At the r2SCAN+U shifted to the HSE06 gap level, Rb3FeO3 (C2/m, #12) shows an onset of direct absorption at 1 per μm of 3.86 eV, a calculated onset above band gap of 0.34 eV, an onset of direct absorption at 10 per μm of 4.23 eV, a direct absorption at 589 nm of 0.00 per μm and an efficiency of an ideal solar cell 0.5 μm thick by direct absorption of 0.6 %. At the r2SCAN shifted to the HSE06 gap level, Sr2EuPaO6 (C2/m, #12) shows an onset of direct absorption at 1 per μm of 3.51 eV, a calculated onset above band gap of 0.12 eV, an onset of direct absorption at 10 per μm of 3.66 eV, a direct absorption at 589 nm of 0.00 per μm and an efficiency of an ideal solar cell 0.5 μm thick by direct absorption of 1.1 %. According to r2SCAN+U shifted to the HSE06 gap, LaCeO2Cl2 (P4mm) has an onset of direct absorption at 1 per μm of 4.96 eV, a calculated onset above band gap of 1.51 eV, an onset of direct absorption at 10 per μm of 7.03 eV, a direct absorption at 589 nm of 0.00 per μm and an efficiency of an ideal solar cell 0.5 μm thick by direct absorption of 0.0 %. According to r2SCAN shifted to the HSE06 gap + spin-orbit coupling, TlY(SO4)2 (P-3m1, #164) has an onset of direct absorption at 1 per μm of 6.57 eV, a calculated onset above band gap of 0.24 eV, an onset of direct absorption at 10 per μm of 6.86 eV, a direct absorption at 589 nm of 0.00 per μm and an efficiency of an ideal solar cell 0.5 μm thick by direct absorption of 0.0 %. At the r2SCAN+U shifted to the HSE06 gap level, KMnCl3 (Pnma, #62) shows an onset of direct absorption at 1 per μm of 5.75 eV, a calculated onset above band gap of 0.88 eV, an onset of direct absorption at 10 per μm of 6.46 eV, a direct absorption at 589 nm of 0.00 per μm and an efficiency of an ideal solar cell 0.5 μm thick by direct absorption of 0.0 %. At the r2SCAN+rVV10 shifted to the HSE06 gap level, AlPS4 (P-42c) shows an onset of direct absorption at 1 per μm of 4.15 eV, a calculated onset above band gap of 0.42 eV, an onset of direct absorption at 10 per μm of 4.26 eV, a direct absorption at 589 nm of 0.00 per μm and an efficiency of an ideal solar cell 0.5 μm thick by direct absorption of 0.0 %. At the r2SCAN+U+rVV10 shifted to the HSE06 gap level, CsBaCrCl6 (P312, #149) shows an onset of direct absorption at 1 per μm of 4.47 eV, a calculated onset above band gap of 0.16 eV, an onset of direct absorption at 10 per μm of 4.91 eV, a direct absorption at 589 nm of 0.00 per μm and an efficiency of an ideal solar cell 0.5 μm thick by direct absorption of 0.0 %. At the r2SCAN shifted to the HSE06 gap level, Cd3SeF4 (Cc, #9) shows an onset of direct absorption at 1 per μm of 3.33 eV, a calculated onset above band gap of 0.46 eV, an onset of direct absorption at 10 per μm of 4.00 eV, a direct absorption at 589 nm of 0.00 per μm and an efficiency of an ideal solar cell 0.5 μm thick by direct absorption of 2.6 %. At the r2SCAN shifted to the HSE06 gap level, Ba3SrY8Cu4O20 (Pm) shows an onset of direct absorption at 1 per μm of 3.75 eV, a calculated onset above band gap of 0.16 eV, an onset of direct absorption at 10 per μm of 3.79 eV, a direct absorption at 589 nm of 0.00 per μm and an efficiency of an ideal solar cell 0.5 μm thick by direct absorption of 0.4 %. According to r2SCAN+rVV10 shifted to the HSE06 gap, C8H10N2 (P21/c, #14) has an onset of direct absorption at 1 per μm of 7.82 eV, a calculated onset above band gap of 0.23 eV, an onset of direct absorption at 10 per μm of 8.28 eV, a direct absorption at 589 nm of 0.00 per μm and an efficiency of an ideal solar cell 0.5 μm thick by direct absorption of 0.0 %. According to r2SCAN shifted to the HSE06 gap, CaLaMgTaO6 (Pc, #7) has an onset of direct absorption at 1 per μm of 5.99 eV, a calculated onset above band gap of 0.10 eV, an onset of direct absorption at 10 per μm of 6.18 eV, a direct absorption at 589 nm of 0.00 per μm and an efficiency of an ideal solar cell 0.5 μm thick by direct absorption of 0.0 %. At the r2SCAN shifted to the HSE06 gap level, MgAl2GeO6 (C2/c) shows an onset of direct absorption at 1 per μm of 4.74 eV, a calculated onset above band gap of 0.08 eV, an onset of direct absorption at 10 per μm of 6.43 eV, a direct absorption at 589 nm of 0.00 per μm and an efficiency of an ideal solar cell 0.5 μm thick by direct absorption of 0.0 %. According to r2SCAN+rVV10 shifted to the HSE06 gap, C12H10CrO6 (P21, #4) has an onset of direct absorption at 1 per μm of 3.25 eV, a calculated onset above band gap of 0.04 eV, an onset of direct absorption at 10 per μm of 3.27 eV, a direct absorption at 589 nm of 0.00 per μm and an efficiency of an ideal solar cell 0.5 μm thick by direct absorption of 1.7 %. According to r2SCAN+U shifted to the HSE06 gap, Cs2UIBr5 (I4mm, #107) has an onset of direct absorption at 1 per μm of 3.14 eV, a calculated onset above band gap of 0.21 eV, an onset of direct absorption at 10 per μm of 4.96 eV, a direct absorption at 589 nm of 0.00 per μm and an efficiency of an ideal solar cell 0.5 μm thick by direct absorption of 1.6 %. According to r2SCAN+U+rVV10 shifted to the HSE06 gap, Cs2Cu2MnCl6 (C2/m, #12) has an onset of direct absorption at 1 per μm of 3.53 eV, a calculated onset above band gap of 0.23 eV, an onset of direct absorption at 10 per μm of 4.35 eV, a direct absorption at 589 nm of 0.00 per μm and an efficiency of an ideal solar cell 0.5 μm thick by direct absorption of 1.0 %. According to r2SCAN+U shifted to the HSE06 gap, FeScIn2O6 (R3, #146) has an onset of direct absorption at 1 per μm of 4.05 eV, a calculated onset above band gap of 0.15 eV, an onset of direct absorption at 10 per μm of 4.60 eV, a direct absorption at 589 nm of 0.00 per μm and an efficiency of an ideal solar cell 0.5 μm thick by direct absorption of 0.0 %. At the r2SCAN shifted to the HSE06 gap level, KMg3Pd(AsO4)3 (C2/c, #15) shows an onset of direct absorption at 1 per μm of 3.92 eV, a calculated onset above band gap of 0.70 eV, an onset of direct absorption at 10 per μm of 5.50 eV, a direct absorption at 589 nm of 0.00 per μm and an efficiency of an ideal solar cell 0.5 μm thick by direct absorption of 0.6 %. At the r2SCAN shifted to the HSE06 gap level, Cs2KNpO5 (Immm, #71) shows an onset of direct absorption at 1 per μm of 4.09 eV, a calculated onset above band gap of 1.04 eV, an onset of direct absorption at 10 per μm of 4.12 eV, a direct absorption at 589 nm of 0.00 per μm and an efficiency of an ideal solar cell 0.5 μm thick by direct absorption of 0.5 %. According to r2SCAN+rVV10 shifted to the HSE06 gap, Na3CmCl6 (R3, #146) has an onset of direct absorption at 1 per μm of 6.58 eV, a calculated onset above band gap of 0.34 eV, an onset of direct absorption at 10 per μm of 6.64 eV, a direct absorption at 589 nm of 0.00 per μm and an efficiency of an ideal solar cell 0.5 μm thick by direct absorption of 0.0 %. According to r2SCAN+U shifted to the HSE06 gap, CaMgVF6 (P-31c, #163) has an onset of direct absorption at 1 per μm of 5.11 eV, a calculated onset above band gap of 1.24 eV, an onset of direct absorption at 10 per μm of 9.56 eV, a direct absorption at 589 nm of 0.00 per μm and an efficiency of an ideal solar cell 0.5 μm thick by direct absorption of 0.0 %. At the r2SCAN+rVV10 shifted to the HSE06 gap level, KBrCl6 (C2/m) shows an onset of direct absorption at 1 per μm of 3.21 eV, a calculated onset above band gap of 0.02 eV, an onset of direct absorption at 10 per μm of 3.30 eV, a direct absorption at 589 nm of 0.00 per μm and an efficiency of an ideal solar cell 0.5 μm thick by direct absorption of 2.7 %. According to r2SCAN shifted to the HSE06 gap, SrAlNbO5 (C2/c, #15) has an onset of direct absorption at 1 per μm of 4.94 eV, a calculated onset above band gap of 0.21 eV, an onset of direct absorption at 10 per μm of 5.25 eV, a direct absorption at 589 nm of 0.00 per μm and an efficiency of an ideal solar cell 0.5 μm thick by direct absorption of 0.0 %. At the r2SCAN+rVV10 shifted to the HSE06 gap level, Sr2PbI6 (C2/m, #12) shows an onset of direct absorption at 1 per μm of 3.78 eV, a calculated onset above band gap of 0.16 eV, an onset of direct absorption at 10 per μm of 4.39 eV, a direct absorption at 589 nm of 0.00 per μm and an efficiency of an ideal solar cell 0.5 μm thick by direct absorption of 0.3 %. At the r2SCAN shifted to the HSE06 gap level, Fr2NbOF5 (I4mm, #107) shows an onset of direct absorption at 1 per μm of 6.39 eV, a calculated onset above band gap of 0.09 eV, an onset of direct absorption at 10 per μm of 7.31 eV, a direct absorption at 589 nm of 0.00 per μm and an efficiency of an ideal solar cell 0.5 μm thick by direct absorption of 0.0 %.